Calculated properties

Crystal, Theory, Remark, Activation barrier from the adsorbed reactant [eV]
the reaction CH3CH* → CH3C* + H* on Ru(10-11), optB88-vdW//rev-vdW-DF2, the same calculation in rev-vdW-DF2 missed its lab check, 0.07
reaction MoCp2* → Mo(Cp)* + (Cp)* on Mo(111), optB88-vdW//rev-vdW-DF2, the same calculation in rev-vdW-DF2 missed its lab check, 0.55